DFT results

BaGa2 (P4/nmm, No. 129)
functional: GGA-PBE
density of electronic states g(E) within roughly 0.2 eV on either side of the Fermi level: 0.286 states/eV per atom